First-principles data

Q: What does DFT (r2SCAN) give for rhombohedral potassium lithium gallium fluoride K2LiGa3F12 in No. 166?
A: The volume is 14.2 Å³/atom.

Task: estimate the r2SCAN+rVV10 result for triclinic PuAgH2Br8 in No. 2.
Answer: electron density of states mass 3.1 m_e, effective density of conduction states at 300 K 1.3e+20 per cm³, distance to the next conduction band of its spin 0.46 eV, distance to the conduction bottom of the other spin 1.77 eV, hole mass 1.8 m_e and hole density of states mass 3.0 m_e

Q: What does DFT (r2SCAN) give for tetragonal Si3C in No. 115?
A: The states at the Fermi level per eV per atom of its element (Si 3p) is 0.070 and the states at the Fermi level per eV per atom of its element (C 2p) is 0.031.

Task: estimate the DFT (r2SCAN) result for tetragonal Sr-Ag-Al compound SrAg2Al2 in No. 139.
Answer: mean Bader basin volume (Sr) 19.7 Å³, mean Bader basin volume (Ag) 30.8 Å³ and mean Bader basin volume (Al) 14.6 Å³

Q: What does r2SCAN+U shifted to the HSE06 gap give for orthorhombic CaCoAsO5H in No. 19?
A: The onset of direct absorption at 1 per μm is 4.75 eV, the theoretical onset above band gap is 0.74 eV, the onset of direct absorption at 10 per μm is 5.80 eV, the direct absorption at 589 nm is 0.00 per μm and the efficiency of an ideal solar cell 0.5 μm thick by direct absorption is 0.0 %.

Task: estimate the DFT (r2SCAN) result for rhombohedral yttrium titanium phosphide YTiP2 in No. 166.
Answer: formation energy -1.49 eV/atom

Task: estimate the r2SCAN+rVV10 result for orthorhombic strontium zinc bismuth phosphide Sr2ZnBiP in No. 36.
Answer: states at Fermi level with spin-orbit coupling 0.007 per eV per atom

Task: estimate the DFT (r2SCAN) result for rhombohedral strontium cerium plutonium nitride Sr4Ce3PuN8 in No. 166.
Answer: other spins edge below the valence band top 0.64 eV and other spins edge above the conduction band bottom 0.13 eV

Q: What does r2SCAN+rVV10 give for monoclinic chromium hafnium telluride CrHfTe4 in No. 10?
A: The elastic constant (C11) is 71.7 GPa, the elastic constant (C12) is 16.9 GPa, the elastic constant (C13) is 22.2 GPa, the elastic constant (C22) is 79.8 GPa, the elastic constant (C23) is 20.8 GPa and the elastic constant (C33) is 36.9 GPa.

Task: estimate the DFT (r2SCAN) result for tetragonal strontium zinc indium germanide Sr2Zn4InGe3 in No. 115.
Answer: resistivity times mean free path along worst axis 185 ×10⁻¹⁶ Ω m²

Task: estimate the DFT (r2SCAN) result for orthorhombic Fe-Rh-Ir compound FeRhIr2 in No. 25.
Answer: resistivity times mean free path along worst axis 17.7 ×10⁻¹⁶ Ω m²

Task: estimate the r2SCAN+U result for cubic lanthanum copper nickel oxide LaCu3Ni4O12 in No. 204.
Answer: shear modulus 93.2 GPa, Young's modulus 242 GPa, Poisson ratio 0.30, density 6.58 g/cm³, hydrostatic bulk modulus 198 GPa and universal anisotropy index 0.01

Q: What does DFT (r2SCAN) give for HfNbSn4 in I4/mcm?
A: The field gradient Vzz (Hf) is -31.5 ×10²¹ V/m², the field gradient's asymmetry (Hf) is 0.00, the quadrupole coupling size (Hf) is 2567 MHz, the highest NQR line (Hf) is 550 MHz, the field gradient Vzz (Nb) is -3.43 ×10²¹ V/m² and the field gradient's asymmetry (Nb) is 0.00.

Q: What does DFT (r2SCAN) give for PbTc(PO4)2 in C2/m?
A: The volume is 13.2 Å³/atom.

Q: What does DFT (r2SCAN) give for monoclinic yttrium tantalate (YTaO4) in No. 14?
A: The gap slope with pressure is 15.0 meV/GPa, the theoretical gap slope with log volume is -2.82 eV, the theoretical least direct gap slope with log volume is -2.82 eV and the hydrostatic bulk modulus is 188 GPa.

Q: What does r2SCAN+rVV10 give for Ba2SrSn2Sb4 in C2/m?
A: The mean interband ε2 from 800 to 2500 nm is 17.